First-principles data

amorphous InGaZnO4 of low density (4.75 g/cm³), O atom (bonded to 1 In and 3 Zn; 3.55 Å from the defect) at interstitial H (charge -1; as H on metal; nearest metals Ga at 1.7 Å, Zn at 1.7 Å, Zn at 3.4 Å, In at 3.6 Å and Zn at 3.6 Å) by r²SCAN (remark: not checked against measurements; a learned potential made the glass; usually not the lowest form at this charge; without the cell's charged background, about 0.2 eV higher per unit of positive charge; with the core hole its sign may differ) → initial-state ΔBE(O 1s) vs. the O mean in the defect-free film 0.67 eV, ΔE$_B$(O 1s, initial state) with respect to the same site in the defect-free cell -0.09 eV